Computed values

Formula, Space group, System, experiment, Method, Theoretical electronic band gap [eV]
cubic cesium tin bromide, Pm-3m, -, -, GW (G0W0@LDA), 1.05
α-LiAlO2, R-3m, +0.8% uniaxial strain along [1-100], -, GW (G0W0@PBE), 8.77
Ga1 N3 Sc2, I4/mmm, -, -, DFT (PBEsol), 0.32
ordered MoS1.25Se0.75, Pm, Pm order with 55% unlike pairs, -, HSE06 hybrid DFT, 1.24
Ge1 Pd4 Ti1, P-6m2, on the lattice of Pd4GeSn, -, r2SCAN meta-GGA, 0.00
C1 N1 Ta1 V1, Pmm2, -1.5% uniaxial strain along [100], -, PBE+rVV10L, 0.00
CdHgSTe, P3m1, -0.5% uniaxial strain along [0001], -, DFT (PBEsol), 0.00
strontium titanate (SrTiO3), Amm2, -2% biaxial strain in the (010) plane, "SrTiO3 (perovskite): band gap 3.2 eV (n-type anode, band-gap light photon energy)", HSEsol, 3.42